Computed values

r2SCAN gives Sc4Zr3Pt8 (space group Pm-3m) a volume of 18.9 Å³ per atom. HSE06 gives rhombohedral La2H2TeF2 (space group R-3m, No. 166) a calculated band gap of 2.46 eV. r²SCAN+rVV10 gives orthorhombic VGaGe (space group Fdd2, No. 43) a bulk modulus of 112 GPa. r²SCAN+rVV10 predicts that rhombohedral Sr6Zn2As2Se5 (space group R-3m, No. 166) has a calculated least direct gap of 0.75 eV. r²SCAN+U+rVV10 gives the (10-10) facet of trigonal TlNi2GeO3(AsO4) (space group P31c, No. 159) a surface energy of 0.90 J/m². r2SCAN gives orthorhombic Y7Pd2Au (space group Cmc21, No. 36) an energy of formation of -0.57 eV per atom. r²SCAN+rVV10 gives tetragonal CsZr18Si18Te18 (space group I4/mmm, No. 139) a share of the equilibrium shape on its main form of face of 84 %, a flatness of the equilibrium shape of 10.54, an elongation of the equilibrium shape of 1 and a sphericity of the equilibrium shape of 0.43. rev-vdW-DF2 predicts that the rhombohedral Zr2N3H2 (0001) surface (space group R-3m, No. 166) has a surface energy of 0.22 J/m².